DFT results

Sr2Bi2O2Te3 in C2/m by r2SCAN + SOC (remark: The undoped crystal's own electrons and holes change the coefficient by 10 μV/K or more up to 10¹⁹ per cm³ at 900 K, and the second set's often at heavier doping and lower temperature too. Those values hang on the gap, and on giving electrons and holes the same relaxation time. r2SCAN usually makes a gap too narrow. HSE06 gives these bands a gap of 0.84 eV) => undoped Seebeck coefficient (best conducting, 600 K) -19 μV/K, undoped Seebeck coefficient (best conducting, 900 K) 19 μV/K
Cu2HfSeS2 in C2/m by r2SCAN + SOC (remark: The undoped crystal's own electrons and holes change the coefficient by 10 μV/K or more up to 10¹⁹ per cm³ at 900 K, and the second set's often at heavier doping and lower temperature too. Those values hang on the gap, and on giving electrons and holes the same relaxation time. r2SCAN usually makes a gap too narrow) => undoped Seebeck coefficient (second, 900 K) -98 μV/K, undoped Seebeck coefficient (third, 600 K) 146 μV/K, undoped Seebeck coefficient (third, 900 K) 130 μV/K
Ge7Si25 in P1 by HSE06 + SOC => undoped Seebeck coefficient (600 K) 22 μV/K, undoped Seebeck coefficient (900 K) 23 μV/K
Zn3InAlO6 in R3m by r2SCAN + SOC => undoped Seebeck coefficient (a, 900 K) -789 μV/K, undoped Seebeck coefficient (c, 900 K) -1063 μV/K
C8H7CuO2S in Pc by r2SCAN + SOC => undoped Seebeck coefficient (600 K) 340 μV/K, undoped Seebeck coefficient (900 K) 390 μV/K
Ge3TeSe2 in P3m1 by r2SCAN + SOC (remark: The undoped crystal's own electrons and holes change the coefficient by 10 μV/K or more up to 10¹⁸ per cm³ at 600 K and up to 10¹⁹ at 900 K, and the second set's often at heavier doping and lower temperature too. Those values, of which some even have their sign reversed, hang on the gap, and on giving electrons and holes the same relaxation time. r2SCAN usually makes a gap too narrow. HSE06 gives these bands a gap of 0.55 eV) => undoped Seebeck coefficient (a, 900 K) 11 μV/K
SrCa2Te3 in P-3m1 by HSE06 + SOC => undoped Seebeck coefficient (a, 900 K) -293 μV/K, undoped Seebeck coefficient (c, 900 K) -295 μV/K
RbAuCl4 in C2/c by r2SCAN + SOC (remark: The holes are so heavy that they may hop rather than move in bands, which the calculation assumes) => undoped Seebeck coefficient (best conducting, 900 K) -491 μV/K, undoped Seebeck coefficient (second, 900 K) 514 μV/K, undoped Seebeck coefficient (third, 900 K) 717 μV/K